Calculated properties

When CaNbO3 (Imma) is calculated with PBEsol, the enthalpy of formation is -2.88 eV/atom.

We ran PBEsol on BHf4N3 (Pm-3m) (remark: doubtful: two programs disagree under PBEsol) and found that its enthalpy of formation is -1.63 eV/atom.

We ran HSE06 on AuCuTi (I4mm) (remark: doubtful: it includes the strain energy of another functional's geometry) and found that its enthalpy of formation is -0.30 eV/atom.

When Bi2GeSTl4 (I-42m) is calculated with PBEsol, the enthalpy of formation is 0.19 eV/atom.

We ran SevenNet-l3i5 (machine-learned potential) on CuF6GaNa2 (C2/m) and found that its enthalpy of formation is -2.41 eV/atom.

We ran HSE06 on CrNZr (P4/nmm) and found that its enthalpy of formation is -0.80 eV/atom.

When CaCd2Sb2 (P-3m1) is calculated with PET-OMAD-S (machine-learned potential), the enthalpy of formation is -0.46 eV/atom.

When Ga4Sb2SeSn (I-42m) is calculated with LDA, the enthalpy of formation is -0.18 eV/atom.

We ran PBEsol on CuInAl3GaO8 (R3m) and found that its enthalpy of formation is -2.27 eV/atom.

We ran PBEsol on CsKS (R-3m) and found that its enthalpy of formation is -1.07 eV/atom.

When Zn2STe (I-42d) is calculated with MACE-MPA-0 (machine-learned potential), the enthalpy of formation is -0.62 eV/atom.

When GeHf2Te3 (P-3m1) is calculated with HSE06, the enthalpy of formation is -0.27 eV/atom.